First-principles data

Calculations on SbNO [I212121] with DFT-HSE06 yield a calculated energy gap of 2.5 eV.
Calculations on In2AlAsSb2 [I-4m2] with TPSSh yield a calculated energy gap of 0.7 eV.
With PBEsol+D3(BJ)-ATM, we obtain for CsRbTe [P4/nmm] (+1.5% biaxial strain in the (001) plane) a calculated energy gap of 1.9 eV.
Calculations on t-zirconia with PBE0 yield a calculated energy gap of 6.5 eV. Experiment gives it a band gap of 5.8 eV (tetragonal).
Calculations on Rb2CdBr4 [I4/mmm] with DFT-HSE06 yield a calculated energy gap of 3.6 eV.
Calculations on Sn2PtS4Se2 [P3m1] (on the lattice of Ti2PtS4Se2) with HSE06+D3(BJ) yield a calculated energy gap of 0.9 eV.
With r²SCAN+D3(BJ), we obtain for Sr2TeBrCl [P3m1] a calculated energy gap of 3.4 eV.
Calculations on Mg3ZnSe3Te [Pm] with HISS yield a calculated energy gap of 3.3 eV.
Calculations on PbZn4SeTe4 [R3m] with AM05 yield a calculated energy gap of 0.5 eV.
With DFT-HSE06, we obtain for TiNb2AlC3 [R3m] a calculated energy gap of 0.0 eV.
Calculations on ScGaAlN3 [Imm2] (at 7.5 GPa) with evGW@r²SCAN yield a calculated energy gap of 3.5 eV.
With DFT-HSE06, we obtain for In2Sc2Ni [Fmmm] a calculated energy gap of 0.0 eV.
With revM06, we obtain for CuF3 [C2/m] (-1.6% biaxial strain in the (001) plane) a calculated energy gap of 5.8 eV.
Calculations on ordered Ge0.125Si0.875 [Cm] (-1.6% biaxial strain in the (001) plane) with GW (G₀W₀@r²SCAN) yield a calculated energy gap of 1.0 eV.
With HSE06+D3(BJ), we obtain for CdI2-type zirconium ditelluride a calculated energy gap of 0.0 eV.
With DFT-HSE06, we obtain for BaSnN2 [P4/nmm] (on the lattice of BaTiN2) a calculated energy gap of 1.1 eV.
With M05, we obtain for YInGe2O7 [C2] a calculated energy gap of 5.8 eV.
With N12-SX, we obtain for MgHfIrGa [F-43m] a calculated energy gap of 0.0 eV.
Calculations on Ca3Tl3SeS2Cl3 [Cm] with r²SCAN+rVV10 yield a calculated energy gap of 2.8 eV.
Calculations on BaPbWO6 [P312] with DD-RSH-CAM yield a calculated energy gap of 3.7 eV.
With DFT-HSE06, we obtain for LaSc4P4As [Imm2] a calculated energy gap of 0.0 eV.
Calculations on Sr2MgSbAs [Cmc21] with DFT-HSE06 yield a calculated energy gap of 1.5 eV.
With DFT-HSE06, we obtain for ZrTi2Mo [P4/mmm] a calculated energy gap of 0.0 eV.
Calculations on HfSn3S6Se2 [C2/m] with DFT-HSE06 yield a calculated energy gap of 1.2 eV.